Q: What does EAM (force field) give for Al3Ag (Pm-3m, #221)?
A: The cell volume per atom is 17 Å³ per atom.